Calculated properties

Crystal & Symmetry & System & Functional & Remark & Result \\
\hline
Mg2GeSe4 & Fd-3m, cubic & +1.5% biaxial strain in the (001) plane & PBEsol & - & E_strain 2.188 meV/atom; average in-plane stress (tensile positive) 1.027 GPa \\
ordered Hf0.25Ti0.75Se2 & C2/m, monoclinic & -0.75% biaxial strain in the (001) plane & PBEsol & - & E_strain 0.970 meV/atom; average in-plane stress (tensile positive) -0.831 GPa \\
LuIrAl intermetallic & P-62m, hexagonal & -3.6% biaxial strain in the (0001) plane & r²SCAN+SOC & doubtful & E_strain 10.62 meV/atom \\
TaAs2 (tantalum diarsenide) & C2/m, monoclinic & -1% biaxial strain in the (001) plane & MS-B86bl & - & E_strain 3.664 meV/atom; average in-plane stress (tensile positive) -3.265 GPa \\
cobalt platinum nickel silicide CoPtNi2Si5 & Imm2, orthorhombic & +4.5% biaxial strain in the (001) plane & r2SCAN & doubtful & E_strain 27.52 meV/atom \\
rubidium ytterbium selenide RbYbSe2 & R-3m, rhombohedral & -1% biaxial strain in the (0001) plane & r2SCAN & 4f levels left out & E_strain 1.695 meV/atom; average in-plane stress (tensile positive) -0.924 GPa \\
AuCu5Sn6 & C2/m & +4.5% shear strain between [001] and [010] & PET-MAD-S 1.6 (machine-learned potential) & - & E_strain 2.688 meV/atom; shearing stress (τ) 0.976 GPa \\
lead cadmium sulfide Pb2CdS3 & I4/mmm, tetragonal & +0.5% biaxial strain in the (110) plane & r2SCAN & - & E_strain 0.466 meV/atom; average in-plane stress (tensile positive) 0.591 GPa \\
TiNb15 & Pm-3m & +2.4% biaxial strain in the (110) plane, other dimensions held & PET-OMAD-S (machine-learned potential) & - & E_strain 17.82 meV/atom; average in-plane stress (tensile positive) 6.567 GPa \\
hcp Ru & P63/mmc & -1.6% biaxial strain in the (0001) plane & HSE06 & doubtful & E_strain 19.02 meV/atom \\
Al3In4NAs6 & R3m, rhombohedral & +1.5% biaxial strain in the (0001) plane & r2SCAN & - & E_strain 4.673 meV/atom; average in-plane stress (tensile positive) 2.086 GPa \\
strontium titanium vanadium oxide SrTiV2O8 & P-3m1, trigonal & +2.4% biaxial strain in the (11-20) plane & PET-OMat-S (machine-learned potential) & - & E_strain 5.945 meV/atom; average in-plane stress (tensile positive) 2.582 GPa \\